First-principles data

AgCa2 (I4/mmm); r²SCAN; V/N 30.9 Å³ per atom
KAsSeTe (R3m); LDA; V/N 28.0 Å³ per atom